First-principles data

Formula  Case  Theory  Remark  Isotropic component of the ⁶⁹Ga hyperfine coupling tensor [MHz]  ⁶⁹Ga principal HFCC (smallest in magnitude) [MHz]  Intermediate-magnitude ⁶⁹Ga A-tensor principal component [MHz]  Largest-magnitude principal component of the gallium-69 hyperfine interaction [MHz]
amorphous In-Ga oxide (In:Ga = 1:5)  Ga atom (neighbours O at 1.88, 1.93, 1.93, 1.97 and 2.10 Å; nearest metal In at 3.11 Å; 7.08 Å from the defect) at an O vacancy holding one H (charge 0; as H on metal; the missing O was bonded to 3 Ga; nearest metals Ga at 1.8 Å, Ga at 1.8 Å, Ga at 2.4 Å, Ga at 3.4 Å and Ga at 3.5 Å)  r2SCAN  not checked against measurements; a learned potential made the glass; this method's Ga and In couplings were 30 to 70% too small in two measured radicals; the isotropic part lacks core polarization; this form is never the stable one in HSE06  32.1  30.4  30.7  35.1
amorphous InGaZnO4 quenched at 270 K/ps  Ga atom (neighbours O at 1.84, 1.85, 1.99 and 2.10 Å; nearest metal In at 2.98 Å; 2.04 Å from the defect) with the most spin in its sphere at an O vacancy (charge +1; the missing O was bonded to 2 In and 1 Ga; nearest metals Ga at 2.0 Å, In at 2.3 Å, In at 2.6 Å, Zn at 2.8 Å and In at 3.1 Å)  HSE06 on r²SCAN geometries  not checked against measurements; a learned potential made the glass; this method's Ga and In couplings were 30 to 70% too small in two measured radicals; the isotropic part lacks core polarization; this form is never the stable one in HSE06  872  844  844  928
Ga2O3 in the amorphous state  Ga atom (neighbours O at 1.86, 1.88 and 1.88 Å; nearest metal Ga at 3.08 Å; 1.76 Å from the defect) with the most spin in its sphere at an O vacancy (charge +1; the missing O was bonded to 4 Ga; nearest metals Ga at 1.8 Å, Ga at 2.2 Å, Ga at 2.2 Å, Ga at 2.3 Å and Ga at 3.4 Å)  LAK on r²SCAN geometries  not checked against measurements; a learned potential made the glass; the isotropic part lacks core polarization; this form is never the stable one in HSE06  3102  3016  3018  3272
non-crystalline Ga-Zn oxide of metal composition Ga:Zn = 5:1  Ga atom (neighbours O at 1.83, 1.89 and 1.90 Å; nearest metal Ga at 3.22 Å; 1.85 Å from the defect) with the most spin in its sphere at an O vacancy (charge +1; the missing O was bonded to 1 Ga and 2 Zn; nearest metals Ga at 1.9 Å, Zn at 2.3 Å, Zn at 2.5 Å, Ga at 3.3 Å and Ga at 3.5 Å)  LAK on r²SCAN geometries  not checked against measurements; a learned potential made the glass; the isotropic part lacks core polarization; this form is never the stable one in HSE06  2492  2419  2420  2638
amorphous 1:2:1 indium-gallium-zinc oxide  Ga atom (neighbours O at 1.79, 1.80 and 1.86 Å; nearest metal Ga at 3.03 Å; 2.61 Å from the defect) at an O vacancy holding one H (charge 0; as H on metal; the missing O was bonded to 1 In and 2 Ga; nearest metals Ga at 1.9 Å, In at 2.1 Å, Ga at 2.6 Å, Zn at 2.7 Å and In at 3.3 Å)  r2SCAN  not checked against measurements; a learned potential made the glass; this method's Ga and In couplings were 30 to 70% too small in two measured radicals; the isotropic part lacks core polarization; this form is never the stable one in HSE06  603  561  561  687
non-crystalline Ga-Zn oxide of metal composition Ga:Zn = 1:1  Ga atom (neighbours O at 1.79, 1.83 and 1.86 Å; nearest metal Zn at 2.69 Å; 1.68 Å from the defect) with the most spin in its sphere at an O vacancy (charge +1; the missing O was bonded to 2 Ga and 1 Zn; nearest metals Ga at 1.7 Å, Ga at 1.9 Å, Zn at 2.6 Å, Zn at 2.8 Å and Ga at 3.3 Å)  LAK on r²SCAN geometries  not checked against measurements; a learned potential made the glass; it may ionize in a larger cell; the isotropic part lacks core polarization; this form is never the stable one in HSE06  1451  1389  1392  1573
non-crystalline In-Ga oxide of metal composition In:Ga = 1:2  Ga atom (neighbours O at 1.77, 1.87, 1.90 and 1.97 Å; nearest metal Ga at 2.65 Å; 4.18 Å from the defect) at an O vacancy (charge +1; the missing O was bonded to 2 In and 2 Ga; nearest metals Ga at 1.8 Å, In at 2.1 Å, In at 2.2 Å, Ga at 2.5 Å and Ga at 3.8 Å)  r2SCAN  not checked against measurements; a learned potential made the glass; this method's Ga and In couplings were 30 to 70% too small in two measured radicals; the isotropic part lacks core polarization; this form is never the stable one in HSE06  49.4  47.2  47.3  53.9
amorphous 1:3:2 indium-gallium-zinc oxide  Ga atom (neighbours O at 1.86, 1.86 and 1.87 Å; H at 1.60 Å; nearest metal Zn at 2.84 Å; 1.6 Å from the defect) at an O vacancy holding two H (charge +1; as one H on metal and a hydroxyl; the missing O was bonded to 2 Ga and 2 Zn; nearest metals Zn at 1.7 Å, Ga at 1.9 Å, Ga at 2.3 Å, Zn at 2.5 Å and Ga at 3.4 Å)  HSE06 on r²SCAN geometries  not checked against measurements; a learned potential made the glass; it may ionize in a larger cell; this method's Ga and In couplings were 30 to 70% too small in two measured radicals; the isotropic part lacks core polarization; this form is never the stable one in HSE06  488  470  472  522
non-crystalline Ga-Zn oxide of metal composition Ga:Zn = 1:5  Ga atom (neighbours O at 1.83, 1.84 and 1.90 Å; nearest metal Zn at 2.72 Å; 1.83 Å from the defect) with the most spin in its sphere at an O vacancy (charge +1; the missing O was bonded to 1 Ga and 3 Zn; nearest metals Ga at 1.8 Å, Zn at 2.3 Å, Zn at 2.3 Å, Zn at 2.4 Å and Zn at 3.5 Å)  r2SCAN  not checked against measurements; a learned potential made the glass; this method's Ga and In couplings were 30 to 70% too small in two measured radicals; the isotropic part lacks core polarization; this form is never the stable one in HSE06  1680  1613  1614  1812
amorphous 1:3:6 indium-gallium-zinc oxide  Ga atom (neighbours O at 1.82, 1.83, 1.87 and 1.87 Å; nearest metal Ga at 2.95 Å; 2.91 Å from the defect) at interstitial H (charge 0; as H on metal; nearest metals Zn at 1.8 Å, Zn at 1.8 Å, Ga at 2.9 Å, Ga at 2.9 Å and Zn at 3.2 Å)  HSE06 on r²SCAN geometries  a learned potential made the glass; the structure isn't a minimum in HSE06; this method's Ga and In couplings were 30 to 70% too small in two measured radicals; the isotropic part lacks core polarization; this form is never the stable one in HSE06  -17.2  -16.9  -17.1  -17.6
amorphous 2:1:1 indium-gallium-zinc oxide  Ga atom (neighbours O at 1.80, 1.90 and 1.98 Å; nearest metal In at 2.99 Å; 1.69 Å from the defect) with the most spin in its sphere at an O vacancy holding one H (charge 0; as H on metal; the missing O was bonded to 3 In and 1 Zn; nearest metals Ga at 1.7 Å, In at 1.8 Å, In at 2.3 Å, Zn at 2.9 Å and In at 3.6 Å)  LAK on r²SCAN geometries  not checked against measurements; a learned potential made the glass; the isotropic part lacks core polarization; this form is never the stable one in HSE06  2490  2415  2419  2635
amorphous 4:1:1 indium-gallium-zinc oxide  Ga atom (neighbours O at 1.80, 1.84 and 1.85 Å; nearest metal Zn at 2.76 Å; 1.69 Å from the defect) with the most spin in its sphere at an O vacancy (charge +1; the missing O was bonded to 1 In, 1 Ga and 2 Zn; nearest metals Ga at 1.7 Å, Zn at 2.3 Å, In at 2.4 Å, Zn at 2.5 Å and Zn at 3.3 Å)  LAK on r²SCAN geometries  not checked against measurements; a learned potential made the glass; it may ionize in a larger cell; the isotropic part lacks core polarization; this form is never the stable one in HSE06  1332  1272  1272  1453
amorphous 2:1:2 indium-gallium-zinc oxide  Ga atom (neighbours O at 1.83, 1.85 and 1.88 Å; nearest metal Zn at 2.83 Å; 1.68 Å from the defect) with the most spin in its sphere at an O vacancy (charge +1; the missing O was bonded to 1 In, 1 Ga and 1 Zn; nearest metals Ga at 1.7 Å, Zn at 2.0 Å, In at 2.1 Å, In at 3.3 Å and Zn at 3.4 Å)  HSE06 on r²SCAN geometries  not checked against measurements; a learned potential made the glass; the structure isn't a minimum in HSE06; this method's Ga and In couplings were 30 to 70% too small in two measured radicals; the isotropic part lacks core polarization; this form is never the stable one in HSE06  1156  1100  1101  1268
non-crystalline Ga-Zn oxide of metal composition Ga:Zn = 2:1  Ga atom (neighbours O at 1.83, 1.88 and 1.90 Å; H at 1.54 Å; nearest metal Ga at 2.94 Å; 1.54 Å from the defect) at an O vacancy holding one H (charge 0; as H on metal; the missing O was bonded to 2 Ga and 1 Zn; nearest metals Ga at 1.8 Å, Ga at 2.1 Å, Zn at 2.4 Å, Ga at 3.6 Å and Ga at 3.6 Å)  HSE06 on r²SCAN geometries  not checked against measurements; a learned potential made the glass; it may ionize in a larger cell; this method's Ga and In couplings were 30 to 70% too small in two measured radicals; the isotropic part lacks core polarization; this form is never the stable one in HSE06  168  159  160  185
amorphous Ga-Zn oxide (Ga:Zn = 1:2)  Ga atom (neighbours O at 1.85, 1.86 and 1.90 Å; nearest metal Zn at 2.85 Å; 3.9 Å from the defect) with the most spin in its sphere at an O vacancy holding one H (charge 0; as H on metal; the missing O was bonded to 4 Zn; nearest metals Zn at 1.7 Å, Zn at 2.0 Å, Zn at 2.3 Å, Zn at 2.7 Å and Zn at 3.2 Å)  r2SCAN  not checked against measurements; a learned potential made the glass; it may ionize in a larger cell; this method's Ga and In couplings were 30 to 70% too small in two measured radicals; the isotropic part lacks core polarization; this form is never the stable one in HSE06  2727  2653  2655  2874
amorphous 1:1:4 indium-gallium-zinc oxide  Ga atom (neighbours O at 1.82, 1.84, 1.87 and 1.93 Å; nearest metal Zn at 2.98 Å; 4.17 Å from the defect) at an O vacancy (charge +1; the missing O was bonded to 1 In, 1 Ga and 1 Zn; nearest metals Ga at 1.7 Å, In at 2.1 Å, Zn at 2.4 Å, In at 3.5 Å and In at 3.5 Å)  r2SCAN  not checked against measurements; a learned potential made the glass; it may ionize in a larger cell; this method's Ga and In couplings were 30 to 70% too small in two measured radicals; the isotropic part lacks core polarization; this form is never the stable one in HSE06  62.2  59.7  59.8  67.0
non-crystalline In-Ga oxide of metal composition In:Ga = 2:1  Ga atom (neighbours O at 1.81, 1.82 and 1.84 Å; nearest metal In at 3.20 Å; 1.93 Å from the defect) with the most spin in its sphere at an O vacancy (charge +1; the missing O was bonded to 2 In and 1 Ga; nearest metals Ga at 1.9 Å, In at 2.0 Å, In at 2.7 Å, In at 3.3 Å and In at 3.5 Å)  LAK on r²SCAN geometries  not checked against measurements; a learned potential made the glass; it may ionize in a larger cell; the isotropic part lacks core polarization; this form is never the stable one in HSE06  1183  1124  1125  1300
amorphous 2:3:1 indium-gallium-zinc oxide  Ga atom (neighbours O at 1.89, 1.89, 1.93, 2.00 and 2.11 Å; nearest metal Ga at 2.99 Å; 2.66 Å from the defect) at interstitial H (charge 0; as H on metal; nearest metals Zn at 1.8 Å, Ga at 2.6 Å, Ga at 2.7 Å, Ga at 2.9 Å and Zn at 3.1 Å)  LAK on r²SCAN geometries  a learned potential made the glass; the isotropic part lacks core polarization; this form is never the stable one in HSE06  -28.2  -27.9  -28.1  -28.8